r2SCAN with semicore states predicts that a Ga atom (bonded to 5 O at 1.85 to 2.23 Å) in amorphous oxide with a metal composition of In:Ga:Zn = 3:1:1 (defect-free, quenched sample 7) (remark: such values missed their lab check; a learned potential made the glass) has a ⁷¹Ga C_Q of 14.9 MHz. r2SCAN predicts that a Ga atom (bonded to 4 O; 3.80 Å from the defect) at an O vacancy (charge 0; the missing O was bonded to 2 Ga and 1 Zn; nearest metals Ga at 1.4 Å, Ga at 1.7 Å, Zn at 2.1 Å, Ga at 3.5 Å and Ga at 3.8 Å) in a-Ga-Zn-O (cation ratio Ga:Zn = 2:1) (remark: such values missed their lab check; a learned potential made the glass) has a ⁷¹Ga C_Q of -12.3 MHz and a quadrupolar asymmetry parameter η$_{Q}$ of 0.79. LAK on r2SCAN geometries gives a Ga atom (bonded to 4 O; 3.39 Å from the defect) at interstitial H (charge -1; as a hydroxyl; nearest metals Ga at 2.5 Å, Ga at 2.6 Å, Ga at 2.8 Å, Ga at 3.0 Å and Ga at 3.2 Å) in a-In-Ga-O (cation ratio In:Ga = 1:5) (remark: such values missed their lab check; a learned potential made the glass; metals trap two of the electrons, and in HSE06 such forms are almost never as stable as charge +1; includes a lasting rearrangement of the glass) a ⁷¹Ga C_Q of -15.4 MHz. LAK on r2SCAN geometries gives a Ga atom (bonded to 4 O; 2.96 Å from the defect) at an O vacancy (charge +2; the missing O was bonded to 1 Ga and 3 Zn; nearest metals Zn at 2.0 Å, Zn at 2.5 Å, Zn at 2.8 Å, Zn at 2.8 Å and Ga at 3.0 Å) in amorphous oxide with a metal composition of In:Ga:Zn = 1:3:6 (remark: such values missed their lab check; a learned potential made the glass; includes a lasting rearrangement of the glass) a ⁷¹Ga C_Q of -13.5 MHz.